Calculated properties

## cyclo-CH2CH2CH2CH2CH_ads at the Al/Ni-terminated NiAl(110) surface
rev-vdW-DF2 results
shortest bond from adsorbate C to surface Al: 2.07 Å
longest C-C bond length within the adsorbate: 1.55 Å

## HCN adsorbed on Al-terminated theta-CuAl2(001)
rev-vdW-DF2 results
remark: the surface itself rearranges
shortest bond from adsorbate C to surface Al: 2.01 Å
shortest bond from adsorbate N to surface Al: 1.84 Å
C-H bond length within the adsorbate: 1.10 Å
C-N bond length within the adsorbate: 1.46 Å

## ring-C6 adsorbed on Al/Sc-terminated Al3Sc(111), ring-C6: a ring of bare carbon atoms
rev-vdW-DF2 results
shortest bond from adsorbate C to surface Al: 2.01 Å
shortest bond from adsorbate C to surface Sc: 2.34 Å
C-C bond length within the adsorbate: 1.44 Å

## CO adsorbed on a bare AlN(10-10) slab, molecular adsorbate, areal density 1.08 nm⁻²
r2SCAN+rVV10 results
shortest bond from adsorbate C to surface Al: 2.15 Å
largest change in C-O bond length on adsorption: 0.004 Å

## CH adsorbed on Al-terminated γ-TiAl(110)
rev-vdW-DF2 results
shortest bond from adsorbate C to surface Al: 2.07 Å
shortest bond from adsorbate C to surface Ti: 2.14 Å
C-H bond length within the adsorbate: 1.11 Å

## surface-bound CH2CC on aluminum-terminated Al3Ta(110)
rev-vdW-DF2 results
shortest bond from adsorbate C to surface Al: 1.97 Å
shortest bond from adsorbate C to surface Ta: 2.34 Å
longest C-C bond length within the adsorbate: 1.41 Å
C-H bond length within the adsorbate: 1.10 Å

## AlMe3 adsorbed on bare α-Al2O3(0001), molecular adsorbate, areal density 0.73 nm⁻²
r2SCAN+rVV10 results
remark: at best metastable, as a reacted form is lower in r2SCAN+rVV10
shortest bond from adsorbate C to surface Al: 2.13 Å
shortest bond from adsorbate Al to surface O: 1.91 Å
largest change in Al-C bond length on adsorption: 0.295 Å
largest change in C-H bond length on adsorption: 0.023 Å

## surface-bound CH3C(CH2)CH3 on aluminum-terminated RuAl(100)
rev-vdW-DF2 results
shortest bond from adsorbate C to surface Al: 2.03 Å
longest C-C bond length within the adsorbate: 1.56 Å

## CHC adsorbed on Al/Rh-terminated RhAl(110)
rev-vdW-DF2 results
shortest bond from adsorbate C to surface Al: 1.93 Å
shortest bond from adsorbate C to surface Rh: 2.20 Å
C-C bond length within the adsorbate: 1.33 Å
C-H bond length within the adsorbate: 1.09 Å

## surface-bound CH3C(C)CH2 on aluminum-terminated Al3Ti(110)
rev-vdW-DF2 results
shortest bond from adsorbate C to surface Al: 1.98 Å
shortest bond from adsorbate C to surface Ti: 2.19 Å
longest C-C bond length within the adsorbate: 1.51 Å
longest C-H bond length within the adsorbate: 1.11 Å